{"compound": "Mn3PtN antiperovskite", "method": "r2SCAN", "net magnetization μ₀M with unconstrained spin directions [T]": 0.00, "energy of the FM state above the lowest magnetic order (collinear or noncollinear) [meV per magnetic atom]": 151}
{"compound": "antiperovskite Mn4N", "space_group": "Pm-3m", "method": "r2SCAN", "net magnetization μ₀M with unconstrained spin directions [T]": 0.00, "energy of the FM state above the lowest magnetic order (collinear or noncollinear) [meV per magnetic atom]": 218}